{"compound": "hydroxylated monoclinic HfO2(-111), with 2.3 terminal OH and 2.3 bridging OH per nm²", "system": "C atom (bonded to 3 H and C; one of 2 alike) of intact adsorbed acetone, coverage 0.76 per nm²", "method": "HSE06 ΔSCF on r2SCAN+rVV10 geometries", "remark": "its lab check passed, but had no case like this; a bond of the surface opens", "C 1s XPS peak position on a binding-energy scale zeroed at the adsorbate-free surface's vacuum level and calibrated with one measured line [eV]": 289.99}
{"compound": "dehydrated amorphous SiO2 surface exposing strained silicon atoms and bearing 1.4 free OH groups per square nanometer", "system": "C atom (bonded to 3 H and C; 0.4 Å above the adsorbate-free surface's top heavy atom) of intact adsorbed SiMe3(NEt2), at a coverage of 0.69/nm²", "method": "HSE06 ΔSCF on r2SCAN+rVV10 geometries", "remark": "its lab check passed, but had no case like this; one small patch, and a learned potential made the glass; the surface is metastable, as it has a lower form", "C 1s XPS peak position on a binding-energy scale zeroed at the adsorbate-free surface's vacuum level and calibrated with one measured line [eV]": 290.50}
{"compound": "clean (110)-oriented RuAl surface", "system": "C atom (bonded to 2 H and 2 C; one of 2 alike) of intact adsorbed BuSH, at a coverage of 1.00/nm²", "method": "RPBE ΔSCF on r2SCAN+rVV10 geometries", "remark": "its lab check passed, but had no case like this; at best metastable, as a reacted form is lower; the hole is probably overscreened in this small cell; a charge-transfer final state, so the main line may lie higher", "C 1s core-electron binding energy (CEBE) from E_F on a scale anchored to one measured line [eV]": 285.46}
{"compound": "bare Mo(110)", "system": "C atom (bonded to 2 O and C, and to Mo of the surface) of intact adsorbed EtCOOH, coverage 0.89 per nm²", "method": "r2SCAN ΔSCF on r2SCAN+rVV10 geometries", "remark": "its lab check passed, but had no case like this", "C 1s core-electron binding energy (CEBE) from E_F on a scale anchored to one measured line [eV]": 286.52}
{"compound": "p(2×2) asymmetric-dimer reconstruction of clean Ge(100)", "system": "C atom (in C3H9Si; bonded to 3 H and Si; one of 3 alike) of the adsorbed product of the step SiMe3(NMe2) → SiMe3* + NMe2*, at a coverage of 0.78/nm²", "method": "HSE06 ΔSCF on r2SCAN+rVV10 geometries", "remark": "its lab check passed, but had no case like this; the product may have lower forms", "C 1s XPS peak position on a binding-energy scale zeroed at the adsorbate-free surface's vacuum level and calibrated with one measured line [eV]": 288.77}
{"compound": "adsorbate-free Ru(0001)", "system": "C atom (in C12H13Ru; bonded to H and 2 C, and to 2 Ru of the surface; one of 2 alike) of reacted (benzene)(1,3-cyclohexadiene)ruthenium (split into C12H13Ru (on Ru) and H (on Ru)), at a coverage of 0.99/nm²", "method": "RPBE ΔSCF on r2SCAN+rVV10 geometries", "remark": "its lab check passed, but had no case like this; other products may be lower", "C 1s core-electron binding energy (CEBE) from E_F on a scale anchored to one measured line [eV]": 284.70}
{"compound": "adsorbate-free W(110)", "system": "C atom (bonded to H and 2 C, and to W of the surface; one of 3 alike) of intact adsorbed aniline, at a coverage of 0.88/nm²", "method": "PBEsol ΔSCF on r2SCAN+rVV10 geometries", "remark": "its lab check passed, but had no case like this", "C 1s core-electron binding energy (CEBE) from E_F on a scale anchored to one measured line [eV]": 284.32}
{"compound": "p(2×2) asymmetric-dimer reconstruction of clean Si(100)", "system": "C atom (in C2H6N; bonded to 3 H and N; one of 2 alike) of reacted SiH3(NMe2) (split into SiH3 (on Si) and C2H6N (on Si)), at a coverage of 0.85/nm²", "method": "PBEsol ΔSCF on r2SCAN+rVV10 geometries", "remark": "its lab check passed, but had no case like this; other products may be lower", "C 1s XPS peak position on a binding-energy scale zeroed at the adsorbate-free surface's vacuum level and calibrated with one measured line [eV]": 290.47}
{"compound": "bare (010) surface of NiSi (space group Pnma, b < a and b < c)", "system": "C atom (in CH3; bonded to 3 H, and to Si of the surface) of reacted AlHMe2 (split into CH4Al (on Ni and Si) and CH3 (on Si)), at a coverage of 0.89/nm²", "method": "RPBE ΔSCF on r2SCAN+rVV10 geometries", "remark": "its lab check passed, but had no case like this; the thin slab distorts; the surface is metastable, as it has a lower form; other products may be lower", "C 1s core-electron binding energy (CEBE) from E_F on a scale anchored to one measured line [eV]": 283.55}
{"compound": "amorphous Al2O3 with 7.2 OH per nm²", "system": "C atom (in C2H5; bonded to 2 H and C, and to Al of the surface) of reacted ZnEt2 (split into C2H5Zn (on O) and C2H5 (on Al)), coverage 0.45 per nm²", "method": "HSE06 ΔSCF on r2SCAN+rVV10 geometries", "remark": "its lab check passed, but had no case like this; one small patch, and a learned potential made the glass; the surface is metastable, as it has a lower form; other products may be lower", "C 1s XPS peak position on a binding-energy scale zeroed at the adsorbate-free surface's vacuum level and calibrated with one measured line [eV]": 288.10}
{"compound": "β-Si3N4(0001) with 6.0 NH2 and 6.0 NH per nm²", "system": "C atom (bonded to 2 H, and to N of the surface) of intact adsorbed CH2, coverage 0.67 per nm²", "method": "PBEsol ΔSCF on r2SCAN+rVV10 geometries", "remark": "its lab check passed, but had no case like this; at best metastable, as a reacted form is lower", "C 1s XPS peak position on a binding-energy scale zeroed at the adsorbate-free surface's vacuum level and calibrated with one measured line [eV]": 287.21}
{"compound": "adsorbate-free CoSi2(111) cut to expose an intact Si-Co-Si sandwich layer", "system": "C atom (bonded to 3 H and C; one of 6 alike) of intact adsorbed SiH2(NHtBu)2, at a coverage of 0.91/nm²", "method": "RPBE ΔSCF on r2SCAN+rVV10 geometries", "remark": "its lab check passed, but had no case like this; at best metastable, as a reacted form is lower", "C 1s core-electron binding energy (CEBE) from E_F on a scale anchored to one measured line [eV]": 284.50}